Calculated properties

MACE-MPA-0 (machine-learned potential) predicts that the neutral V_{N} defect (next to 3 Ga and 3 In) in GaIn3N4 [R-3m] (32-atom supercell, referenced to the pure elements) has a formation energy of 1.11 eV.
r2SCAN gives CrCuBaTe3 [P21/m] a lattice constant a of 8.770 Å, a lattice constant b of 4.258 Å, a lattice constant c of 9.644 Å, a density of 6.096 g/cm³, a mean distance to the nearest neighbour of 2.822 Å and a β of the conventional cell of 105.9 °.